First-principles data

[r2SCAN meta-GGA] monoclinic Hf2Lu4Na3O12Rb (C2/m, monoclinic): formation energy per atom = -3.23 eV/atom